Simulation summary

When the (010) surface of CaPtGa2 (Cmcm) (5.0 Å film) is calculated with GGA-PBEsol, the surface energy is 1.0 J/m2.
When the (101) surface of In$_2$MgPo$_4$ (I$\bar{4}$2m) (11.4 Å film) is calculated with r²SCAN, the surface energy is 0.3 J/m2.
When the (100) surface of Al$_2$AuPtLa (P4/nmm) (6.6 Å film) is calculated with HSE (remark: doubtful: it includes the strain energy of another functional's geometry), the surface energy is 1.3 J/m2.
We ran HSE on the (100) surface of PdAgF4 (C2/m) (7.1 Å film) (remark: doubtful: it includes the strain energy of another functional's geometry) and found that its surface energy is 0.0 J/m2.